We ran DFT-r2SCAN on an interstitial K atom (K_i) in Lu2ZrO5 (space group Cmcm) and found that its E_bind (single K interstitial) is -1.83 eV, its intercalation voltage for one added K atom is -1.83 V, its effective volume of one added potassium atom is 9.1 Å³ and its change in total magnetization of the cell upon insertion of one K atom is 1 μ_B.